DFT results

With r²SCAN, we obtain for an O atom (bonded to 4 Zn; 2.94 Å from the defect) at an O vacancy holding one H (charge +1; as H on metal; the missing O was bonded to 4 Zn; nearest metals Zn at 1.9 Å, Zn at 2.0 Å, Zn at 2.2 Å, Zn at 2.3 Å and Zn at 2.7 Å) in amorphous In-Zn-O with In:Zn = 1:5 (remark: not checked against measurements; a learned potential made the glass; without the cell's charged background, about 0.2 eV higher per unit of positive charge; with the core hole its sign may differ) an initial-state contribution to the O 1s binding energy shift from the average over O atoms in the defect-free film of 0.16 eV and a defect-induced initial-state shift in the O 1s binding energy of the same atom of 0.19 eV.

Calculations on an O atom (bonded to 1 Ga and 2 Zn; 3.98 Å from the defect) at an O vacancy (charge 0; the missing O was bonded to 2 Ga and 1 Zn; nearest metals Ga at 1.5 Å, Ga at 1.7 Å, Ga at 3.5 Å, Ga at 3.6 Å and Zn at 3.6 Å) in amorphous Ga-Zn-O with Ga:Zn = 1:1 with r²SCAN (remark: not checked against measurements; a learned potential made the glass; includes a lasting rearrangement of the glass; with the core hole its sign may differ) yield an initial-state contribution to the O 1s binding energy shift from the average over O atoms in the defect-free film of -0.38 eV and a defect-induced initial-state shift in the O 1s binding energy of the same atom of -0.03 eV.

With r²SCAN, we obtain for an O atom (bonded to 4 In; 3.68 Å from the defect) at interstitial H (charge -1; as a hydroxyl; nearest metals In at 2.3 Å, Ga at 2.5 Å, Ga at 2.6 Å, Ga at 2.7 Å and Zn at 3.0 Å) in amorphous oxide with a metal composition of In:Ga:Zn = 2:3:1 (remark: not checked against measurements; a learned potential made the glass; metals trap two of the electrons, and in HSE06 such forms are almost never as stable as charge +1; includes a lasting rearrangement of the glass; without the cell's charged background, about 0.2 eV higher per unit of positive charge; with the core hole its sign may differ) an initial-state contribution to the O 1s binding energy shift from the average over O atoms in the defect-free film of 0.40 eV and a defect-induced initial-state shift in the O 1s binding energy of the same atom of 0.04 eV.

Calculations on an O atom (bonded to 2 Ga and 1 Zn; 2.78 Å from the defect) at interstitial H (charge -1; as H on metal; nearest metals Ga at 1.6 Å, Zn at 1.7 Å, Zn at 2.8 Å, Ga at 3.1 Å and Zn at 3.4 Å) in amorphous Ga-Zn-O with Ga:Zn = 1:2 with r²SCAN (remark: not checked against measurements; a learned potential made the glass; usually not the lowest form at this charge; includes a lasting rearrangement of the glass; without the cell's charged background, about 0.2 eV higher per unit of positive charge; with the core hole its sign may differ) yield an initial-state contribution to the O 1s binding energy shift from the average over O atoms in the defect-free film of 0.34 eV and a defect-induced initial-state shift in the O 1s binding energy of the same atom of 0.34 eV.

Calculations on an O atom (bonded to 3 Ga; 2.55 Å from the defect) at an O vacancy holding two H (charge 0; as two H on metals; the missing O was bonded to 3 Ga and 1 Zn; nearest metals Ga at 1.7 Å, Ga at 2.0 Å, Ga at 2.4 Å, Zn at 2.7 Å and Ga at 3.5 Å) in amorphous oxide with a metal composition of In:Ga:Zn = 1:4:1 with r²SCAN (remark: not checked against measurements; a learned potential made the glass; with the core hole its sign may differ) yield an initial-state contribution to the O 1s binding energy shift from the average over O atoms in the defect-free film of -0.56 eV and a defect-induced initial-state shift in the O 1s binding energy of the same atom of -0.26 eV.

With r²SCAN, we obtain for an O atom (of a hydroxyl; neighbours In at 2.09 Å (which has 6 O), Zn at 2.12 Å (4 O), In at 2.34 Å (5 O); H at 0.975 Å; 0.98 Å from the defect) at interstitial H (charge -1; as a hydroxyl; nearest metals Zn at 2.4 Å, In at 2.4 Å, Zn at 2.4 Å, In at 2.5 Å and Zn at 2.9 Å) in amorphous In-Ga-Zn oxide (In:Ga:Zn = 5:1:6) (remark: not checked against measurements; a learned potential made the glass; the structure isn't a minimum in HSE06; it may ionize in a larger cell; metals trap two of the electrons, and in HSE06 such forms are almost never as stable as charge +1; without the cell's charged background, about 0.2 eV higher per unit of positive charge; with the core hole its sign may differ) an initial-state contribution to the O 1s binding energy shift from the average over O atoms in the defect-free film of 0.76 eV and a defect-induced initial-state shift in the O 1s binding energy of the same atom of 1.36 eV.

With r²SCAN, we obtain for an O atom (bonded to 1 In, 1 Ga and 1 Zn; 3.28 Å from the defect) at an O vacancy holding one H (charge -1; as H on metal; the missing O was bonded to 2 In, 1 Ga and 1 Zn; nearest metals In at 1.8 Å, Zn at 1.9 Å, Ga at 2.3 Å, In at 2.6 Å and Zn at 3.0 Å) in amorphous form of InGaZnO4 (remark: not checked against measurements; a learned potential made the glass; it may ionize in a larger cell; metals trap two of the electrons, and in HSE06 such forms are almost never as stable as charge +1; without the cell's charged background, about 0.2 eV higher per unit of positive charge; with the core hole its sign may differ) an initial-state contribution to the O 1s binding energy shift from the average over O atoms in the defect-free film of -0.58 eV and a defect-induced initial-state shift in the O 1s binding energy of the same atom of -0.33 eV.

With r²SCAN, we obtain for an O atom (bonded to 1 In, 2 Ga and 1 Zn; 3.05 Å from the defect) at an O vacancy (charge 0; the missing O was bonded to 3 In; nearest metals In at 1.9 Å, In at 2.0 Å, In at 2.6 Å, Ga at 2.7 Å and Ga at 3.2 Å) in amorphous oxide with a metal composition of In:Ga:Zn = 2:1:3 (remark: not checked against measurements; a learned potential made the glass; with the core hole its sign may differ) an initial-state contribution to the O 1s binding energy shift from the average over O atoms in the defect-free film of 0.42 eV and a defect-induced initial-state shift in the O 1s binding energy of the same atom of 0.12 eV.

Calculations on an O atom (neighbours In at 2.08 Å (which has 5 O), In at 2.12 Å (5 O), In at 2.12 Å (5 O); 2.68 Å from the defect) at an O vacancy (charge +2; the missing O was bonded to 3 In; nearest metals In at 2.4 Å, In at 2.6 Å, In at 2.8 Å, In at 2.8 Å and Ga at 2.9 Å) in amorphous In-Ga-O with In:Ga = 3:1 with r²SCAN (remark: not checked against measurements; a learned potential made the glass; without the cell's charged background, about 0.2 eV higher per unit of positive charge; with the core hole its sign may differ) yield an initial-state contribution to the O 1s binding energy shift from the average over O atoms in the defect-free film of 0.18 eV and a defect-induced initial-state shift in the O 1s binding energy of the same atom of 0.47 eV.

With r²SCAN, we obtain for an O atom (bonded to 1 In and 4 Zn; 3.30 Å from the defect) at an O vacancy with one H 2.2 Å away (charge -1; as H on metal; the missing O was bonded to 1 In and 3 Zn; the metals nearest to the vacant site are Zn at 1.6 Å, In at 1.9 Å, Zn at 2.1 Å, Zn at 2.2 Å and Zn at 3.2 Å) in amorphous In-Zn-O with In:Zn = 1:3 (remark: not checked against measurements; a learned potential made the glass; the structure isn't a minimum in HSE06; it may ionize in a larger cell; metals trap two of the electrons, and in HSE06 such forms are almost never as stable as charge +1; without the cell's charged background, about 0.2 eV higher per unit of positive charge; with the core hole its sign may differ) an initial-state contribution to the O 1s binding energy shift from the average over O atoms in the defect-free film of -0.03 eV and a defect-induced initial-state shift in the O 1s binding energy of the same atom of 0.04 eV.

Calculations on an O atom (bonded to 3 Ga; 3.21 Å from the defect) at interstitial H (charge -1; as a hydroxyl; nearest metals Ga at 2.3 Å, Ga at 2.3 Å, Zn at 3.0 Å, Ga at 3.0 Å and Ga at 3.1 Å) in amorphous Ga-Zn oxide (Ga:Zn = 5:1) with r²SCAN (remark: not checked against measurements; a learned potential made the glass; the structure isn't a minimum in HSE06; metals trap two of the electrons; without the cell's charged background, about 0.2 eV higher per unit of positive charge; with the core hole its sign may differ) yield an initial-state contribution to the O 1s binding energy shift from the average over O atoms in the defect-free film of -0.16 eV and a defect-induced initial-state shift in the O 1s binding energy of the same atom of -0.09 eV.

With r²SCAN, we obtain for an O atom (bonded to 3 Ga; 2.74 Å from the defect) at an O vacancy with one H 2.9 Å away (charge -1; as H on metal; the missing O was bonded to 3 Ga; the metals nearest to the vacant site are Ga at 1.3 Å, Ga at 1.6 Å, Ga at 2.6 Å, Ga at 3.5 Å and Ga at 3.5 Å) in amorphous form of Ga2O3 (remark: not checked against measurements; a learned potential made the glass; metals trap two of the electrons; without the cell's charged background, about 0.2 eV higher per unit of positive charge; with the core hole its sign may differ) an initial-state contribution to the O 1s binding energy shift from the average over O atoms in the defect-free film of 0.19 eV and a defect-induced initial-state shift in the O 1s binding energy of the same atom of 0.48 eV.

Calculations on an O atom (bonded to 3 In; 2.84 Å from the defect) at an O vacancy (charge 0; the missing O was bonded to 4 In; nearest metals In at 1.6 Å, In at 1.9 Å, In at 2.0 Å, In at 2.7 Å and In at 3.6 Å) in amorphous In-Ga-Zn oxide (In:Ga:Zn = 4:1:1) with r²SCAN (remark: not checked against measurements; a learned potential made the glass; with the core hole its sign may differ) yield an initial-state contribution to the O 1s binding energy shift from the average over O atoms in the defect-free film of 0.06 eV and a defect-induced initial-state shift in the O 1s binding energy of the same atom of 0.25 eV.